Formula	Space group	Functional	Remark	Largest local moment [μ_B]	Magnetization [T]	Magnitude of the spin polarisation P at the Fermi energy [%]	Energy advantage of parallel spin alignment over the best alternative arrangement [meV per magnetic atom]
Ti3Co2	P4/mmm	r²SCAN	the magnetic order is undecided	1.40	0.27	48	0.0